non-crystalline Ga-Zn oxide of metal composition Ga:Zn = 1:5, O atom (bonded to 4 Zn; 3.14 Å from the defect) at an O vacancy holding two H (charge 0; as two H on metals; the missing O was bonded to 1 Ga and 3 Zn; nearest metals Ga at 1.8 Å, Zn at 2.0 Å, Zn at 2.7 Å, Zn at 2.8 Å and Zn at 3.1 Å)
functional: r2SCAN meta-GGA
remark: not checked against measurements; a learned potential made the glass; with the core hole its sign may differ
initial-state O 1s binding-energy shift (relative to its element's mean in the defect-free film): 0.57 eV
initial-state O 1s binding-energy shift (relative to the same atom without the defect): 0.21 eV

SiH2I adsorbed on silicon-terminated PtSi(011) (lattice axes b < a < c) with a precoverage of 17.7 Pt per nm², A = 1.58 nm²
functional: optB88-vdW//rev-vdW-DF2
remark: the same calculation in rev-vdW-DF2 missed its lab check on clean surfaces; the surface itself rearranges; an adsorbed state may be short-lived
formation energy (against SiH4(g), HI(g) and H2(g)): -2.35 eV
change in adsorption energy from the clean surface (positive if weaker): -0.54 eV

w-Al0.67Sc0.33N(0001) capacitor (Pt(111) electrodes, shorted, V = 0), 8 cation planes thick, ordered alloy with zigzag chains of the rarer cation, fcc Pt strained to fit the film, abrupt single-domain model, polarized from bottom to top, with one added H atom in the top electrode, one per 55 Å², neutral cell
functional: spin-polarized r2SCAN+rVV10 on geometries relaxed without spin
remark: not checked against measurements
formation energy of the added H (relative to H2 at 0 K, uncorrected): 0.11 eV

quartz (SiO2) (#154), silicon-site magnesium complexed with oxygen-site fluorine, energetically preferred configuration in each charge state
functional: HSEsol
remark: not checked against measurements
lowest principal value of the elastic dipole (positive if it expands the crystal) (charge -1, Fermi level at the valence band top): 1.0 eV
middle principal value of the elastic dipole (positive if it expands the crystal) (charge -1, Fermi level at the valence band top): 2.1 eV
highest principal value of the elastic dipole (positive if it expands the crystal) (charge -1, Fermi level at the valence band top): 7.4 eV